one H atom on free-standing monolayer 1H-MoS2 with two S vacancies, one in each face and as close as they can be was studied in r²SCAN+rVV10 (remark: only between two bound sites, not for getting free; leaving the opening costs more), where its zero-point-energy correction to the through-sheet barrier measured from the adsorption minimum equals 0.03 eV.